Calculated properties

Task: estimate the r²SCAN+rVV10 result for Ir(111) + 5.2 I/nm² (adsorbed on the bare surface) (in-plane supercell area: 0.76 nm2) (remark: this method missed its lab check on level shifts).
Answer: surface work function 4.04 eV and modification-induced work function change, ΔΦ -1.61 eV

Q: What does PBEsol ΔSCF on r²SCAN+rVV10 geometries give for a Si atom (in ClH2Si; bonded to 2 H and Cl, and to N of the surface) of reacted SiH2Cl2 (split into ClH2Si (on Al and N) and Cl (on Al)) on clean AlN(10-10) (at a coverage of 1.08/nm²) (remark: its lab check passed, but had no case like this; other products may be lower)?
A: The EB(Si 2p3/2) (adsorbate-free surface E_vac = 0, calibrated to one experimental line) is 106.70 eV.

Q: What does r²SCAN+rVV10 give for the band of the wag of SiH2 bonded to Cl and Ge (one mode per cell) at the reacting site after the step SiH2Cl2(g) → SiH2Cl* + Cl* (at the two atoms of one dimer (bare Si and bare Ge)) on Si(001)-2×1 with all other surface sites capped by H (slab model with a cell area of 2.4 nm²) (remark: the product may have lower forms)?
A: The band position (harmonic approximation) is 804 cm-1 and the harmonic band position after H → D exchange is 606 cm-1.

Q: What does optB88-vdW//rev-vdW-DF2 give for the reaction W(CH3C(CH2)(CH3)N)((CH3)3CN)(N(CH3)2)2* → W((CH3)3CN)(N(CH3)2)2* + CH3C(CH2)(CH3)N* on W(110) (remark: this method puts whole depositions too far uphill)?
A: The reaction energy for separately adsorbed reactants and products is -1.18 eV.

Task: estimate the r²SCAN ΔSCF on r²SCAN+rVV10 geometries result for an N atom (bonded to 2 C and Si, and to Mo of the surface; one of 2 alike) of intact adsorbed SiMe2(NMe2)2 on Mo(110), with half a layer of O in threefold hollows (2×1) (coverage 0.89 per nm²) (remark: not checked against measurements).
Answer: N 1s XPS chemical shift vs. N bonded to 2 C and Si in BDMADMS vapor with the adsorbate-free surface's work function added 0.05 eV, initial-state part of the N 1s shift (relative to N bonded to 2 C and Si in gaseous SiMe2(NMe2)2, after adding the adsorbate-free surface's work function) 2.62 eV and final-state (screening) part of the N 1s shift (relative to N bonded to 2 C and Si in gaseous SiMe2(NMe2)2, after adding the adsorbate-free surface's work function) -2.57 eV

Task: estimate the r²SCAN+rVV10 result for the reaction O-H* + Ru(EtCp)2 → O-Ru(EtCp)* + EtCpH (Ru(EtCp)2 = bis(ethylcyclopentadienyl)ruthenium) at a full inhibitor layer of acetylacetone (enol) (bound by Hacac + OH* → C5H7O2* + H2O; 3.0 per nm²) on hydroxylated monoclinic ZrO2(-111), with 4.5 bridging OH per nm² (1.33 nm² cell) (remark: not checked against measurements; from a constrained structure, not a true saddle).
Answer: apparent barrier (transition state vs. separated reactants) 4.73 eV, activation energy from the adsorbed state 5.44 eV and shift of the transition-state energy by the inhibitor, inhibited less uninhibited surface, each at its best site 3.94 eV

Task: estimate the ωB97X-D3(BJ) result for the transition state of the gas-phase ligand exchange In(CH3)3 + SiH2Cl2 → InH(CH3)2 + SiHCl2CH3 (singlet path).
Answer: breaking In–C bond length 2.61 Å, Mayer bond order for the In-C bond being cleaved 0.23, breaking Si–H bond length 1.63 Å, Mayer bond order for the Si-H bond being cleaved 0.55, r(In–H) for the bond being formed 1.89 Å and Mayer bond order of the incipient In···H bond 0.37

Q: What does LAK on r²SCAN geometries give for a Ga atom (bonded to 4 O; 2.81 Å from the defect) at interstitial H (charge +1; as a hydroxyl; nearest metals Ga at 2.3 Å, In at 2.4 Å, Ga at 2.5 Å, Ga at 2.8 Å and In at 3.0 Å) in amorphous In-Ga-Zn oxide (In:Ga:Zn = 2:1:1) (remark: such values missed their lab check; a learned potential made the glass)?
A: The nuclear quadrupole coupling constant C_Q of ⁷¹Ga is 20.1 MHz.

Task: estimate the ωB97X-D3(BJ) result for the exit-channel complex of the gas-phase WO2Cl2 + AlH3 → WH(O)2Cl + AlH2Cl ligand exchange (2S+1 = 1).
Answer: d(W–Cl) for the bond broken by the reaction 2.63 Å, bond order (Mayer) of the W–Cl bond broken on going from reactants to products 0.45, d(Al–H) for the bond broken by the reaction 3.72 Å, bond order (Mayer) of the Al–H bond broken on going from reactants to products 0.00, r(W–H) for the bond made in the reaction 1.70 Å and W-H Mayer bond order (bond formed by the reaction) 0.97

Task: estimate the a mean-field microkinetic model on optB88-vdW//rev-vdW-DF2 (worse than guessing on published processes) result for thermal ALD of TaSi2 on Si-terminated TaSi2(10-12) from TaI5, then SiH4 (doses: 10 Pa for 2 s then 100 Pa for 10 s, with 5 s purges) (remark: this model missed its lab check; growth from the precursor alone may be false; saturation is unsure, as dense layers rebuild the surface; near this end, the outcome rests on a by-product's vapour pressure, which is very unsure).
Answer: bottom of the ALD process temperature window, scan of 50–400 °C 225 °C

Q: What does r²SCAN+rVV10 give for the Bi(Se) defect in 2H-WSe2?
A: The N_unpaired (q = 0) is 1, the N_unpaired (q = -1) is 0.0 and the on-site magnetic moment of Bi in the 0 charge state, integrated over the PAW sphere is 0.20 μB.

Q: What does hybrid DFT (HSE06) give for the Os(Ga) defect in InGaZnO4 [P2/m, #10] (ordered cations, spin moment of 2 μB in the +3 charge state and 1 μB in the +2 charge state) (remark: the carrier changes its orbital on the way; such barriers missed their lab check, and real ones can be far lower)?
A: The Eb (Marcus), electron capture, q = +3 is 0.27 eV, the classical barrier for hole capture at charge state +2 (configuration-coordinate diagram) is 0.00 eV and the Marcus barrier height for hole trapping at the defect with charge +2 is 0.00 eV.

Task: estimate the rev-vdW-DF2 result for h-BN (monolayer, free-standing), defect: Br_N (remark: a further charge may be stable).
Answer: stable defect charge q (EF = midgap) 0.00 e

Q: What does HISS give for fluorine interstitial close to the amorphous HfO2/amorphous InGa3Zn2O8 interface (amorphous HfO2 side of interface 1, depth 0.1 Å, bound to 1 Hf and 1 Zn in the +1 charge state, 2 Hf and 1 Zn in the -1 state) (remark: one site in one model; shallow levels aren't counted)?
A: The lowest-formation-energy charge state with the Fermi level at the valence band edge of amorphous InGa3Zn2O8 is 1 e and the stable charge state with the Fermi level at the conduction band minimum of a-InGa3Zn2O8 is -1 e.

Task: estimate the HSE06 on r²SCAN geometries result for an In atom (bonded to 5 O at 2.04 to 2.25 Å) in amorphous indium gallium zinc oxide with an atomic ratio of In:Ga:Zn = 1:1:2 (quenched structure 5, no defects) (remark: such values missed their lab check, which had only other elements; a learned potential made the glass).
Answer: C_Q (e²qQ/h) of ¹¹⁵In -268 MHz

Task: estimate the r²SCAN+rVV10 result for perovskite SrTiO3 with 1 Bi for Sr and 1 Li for Sr in 4 formula units (lowest arrangement found, stress-free, space group Pm) (remark: not checked against measurements).
Answer: average Ti bond length 1.925 Å, shortest Ti bond length 1.800 Å, ECN of Ti 5.2, max. Ti displacement from ideal site 0.26 Å and max. O displacement from ideal site 0.38 Å

Q: What does CCSD(T)//ωB97X-D3(BJ) give for gaseous SiEtF3 (name: ethyltrifluorosilane) (remark: the ion is at best metastable; a dipole-bound anion wouldn't show in this basis)?
A: The AEA is -1.02 eV.

Q: What does rev-vdW-DF2 give for the reaction CH3CH2CO* + O* → CH3CHCO* + OH* on the Co(0001) surface (remark: not checked against measurements)?
A: The reaction energy for separately adsorbed reactants and products is 0.37 eV.

Task: estimate the HISS result for an interfacial Si dangling bond with two Si and one Ge neighbours at SiO2 on Si0.5Ge0.5(001) coherently strained to Si (d_int = 0.8 Å (in Si0.5Ge0.5, from interface #2)) (remark: one site in one model; one charge is only metastable; the same calculation in HSE06 failed its lab check on Si and SiC).
Answer: (+1/0) charge transition level above the VBM of Si0.5Ge0.5 -0.41 eV

Q: What does harmonic transition-state theory on r²SCAN+rVV10//rev-vdW-DF2 give for the reaction Ru(Me-amd)2(CO)2* → Ru(Me-amd)2(CO)* + CO* on Ru(0001) precovered with 10.1 H per nm² (1.59 nm² cell, Me-amd: N,N'-dimethylacetamidinate) (remark: the same calculation in rev-vdW-DF2 missed its lab check on clean surfaces' barriers; the search may have missed a lower arrangement of the layer; any barrier to entering the layer is left out; may be too fast, as any rise to the separated fragments isn't counted)?
A: The log10(reaction probability per collision from the gas) at 300 °C, site blocking by the layer ignored is 0.0.

Q: What does r²SCAN-D4//PBE0-D3(BJ) give for the gas-phase reaction ZnH(NEtMe) → ZnH(NHMe) + C2H4 (remark: not checked against measurements)?
A: The molar enthalpy of reaction, Δ_rH_m, at 298 K is 90.1 kJ/mol.

Q: What does r²SCAN molecular dynamics give for the recoil ejection of S from the surface of single-layer MoS2 nanosheet (outermost S atom with 3 S-Mo bonds to the surface, 6.535 eV recoil along the outward surface normal, 1.40 nm² cell, 0 K, single trajectory)?
A: The PE gain (t = 8.77 fs) is 1.40 eV, the PE gain (t = 19.62 fs) is 3.55 eV, the PE gain (t = 35.22 fs) is 5.25 eV, the PE gain (t = 55.25 fs) is 5.68 eV and the PE gain (t = 84.97 fs) is 5.98 eV.

Task: estimate the PBE0-D3(BJ)//ωB97X-D3(BJ) result for the gas-phase dissociative ionization e⁻ + Mo(O)Et → MoEt + O⁺ + 2 e⁻ (remark: not checked against measurements).
Answer: thermochemical threshold Eth(0 K) 19.69 eV

Q: What does CCSD(T)//ωB97X-D3(BJ) give for the gas-phase dissociative ionization e⁻ + HfF3(NMe2) → HfF2(NMe2)⁺ + F + 2 e⁻ (remark: not checked against measurements)?
A: The thermochemical threshold Eth(0 K) is 13.72 eV.

Q: What does harmonic transition-state theory on optB88-vdW//rev-vdW-DF2 give for the reaction Ni(Me-amd)2* → Ni(Me-amd)* + Me-amd* on Ni-terminated δ-Ni2Si(100) (axes b < a < c) precovered with 6.4 CH3 per nm² (1.57 nm² cell, Me-amd: N,N'-dimethylacetamidinate) (remark: the same calculation in rev-vdW-DF2 missed its lab check on clean surfaces' barriers; the barrier may be too high, as the path starts above the reactants' lowest state; the saddle has no imaginary mode on a rigid slab; the surface itself rearranges; the layer rearranges into a higher form than its reference, and a lower one may exist; DFT didn't follow the whole path; the saddle is mainly another motion than the bond's breaking; may be too fast, as any rise to the separated fragments isn't counted)?
A: The log10(reaction probability per collision from the gas) at 300 °C, site blocking by the layer ignored is -0.3.

Task: estimate the DFT (r2SCAN) result for GaN [P6_3mc, #186] (hexagonal wurtzite, uniaxial [2-1-10] tension superimposed on a constant hydrostatic tensile preload of 2 GPa, other stresses relaxed, stress and strain zeroed after preloading).
Answer: stiffness of the softest long-wavelength acoustic mode at a tensile strain of 22.5% 19.2 GPa

Task: estimate the harmonic transition-state theory on optB88-vdW//rev-vdW-DF2 result for the reaction Ir(acac)3* + H* → Ir(acac)2* + Hacac* on Si-terminated IrSi(011) (axes b < a < c) (Hacac: acetylacetone (enol), acac: acetylacetonate) (remark: the same calculation in rev-vdW-DF2 missed its lab check on barriers; only an estimate, as no saddle converged).
Answer: lg(kf/s⁻¹) at 200 °C, site-normalised, unit coverages -5.0, lg(kf/s⁻¹) at 300 °C, site-normalised, unit coverages -1.7, lg(kf/s⁻¹) at 400 °C, site-normalised, unit coverages 0.6 and log10 kb (s⁻¹ per site, unit coverages) at 300 °C -26.7

Task: estimate the B2GP-PLYP-D3(BJ)//ωB97X-D3(BJ) result for the gas-phase dissociation InMeI2 → InI2 + CH3 (remark: not checked against measurements).
Answer: bond dissociation energy at 0 K 2.41 eV

Q: What does rev-vdW-DF2 give for the reaction RhO(hfac)* → Rh(hfac)* + O* on Rh(211) (hfac: hexafluoroacetylacetonate) (remark: this method puts whole depositions too far uphill)?
A: The reaction energy for separately adsorbed reactants and products is 0.02 eV.

Q: What does B2GP-PLYP-D3(BJ)//ωB97X-D3(BJ) give for fragmentation of a free Cu(OH) molecule into Cu⁺ + OH⁻ by inelastic electron scattering (remark: not checked against measurements)?
A: The thermochemical threshold Eth(0 K) is 9.21 eV.

Task: estimate the DFT (r2SCAN) result for Si_2O≡Si dangling bond near the Si(001)/Al2O3 interface (0.6 Å into the Si from interface 2, the lower (001) face of Si against Al2O3, total charge +1, reaction: Si-H + H in a bond of the channel → bare Si + H2) (remark: one path at one site in one model; the same calculation in HSE06 missed its lab check).
Answer: initial state (IS) energy with the noninteracting neutral dangling bond, H2 gas molecule and Si valence-band-edge hole as the reference -0.16 eV, energy of the transition state with respect to a lone neutral dangling bond, a free H2 molecule and a hole at the Si VBM 0.83 eV and energy of the reaction end point, taking the isolated charge-neutral dangling bond plus H2(g) plus a hole at the silicon VBM as zero -0.03 eV

Task: estimate the RPBE//rev-vdW-DF2 result for *TiH(NH2)Cl → *Ti(NH2)Cl + *H on the N/Ti-terminated TiN(100) facet.
Answer: activation energy from the adsorbed reactant 1.26 eV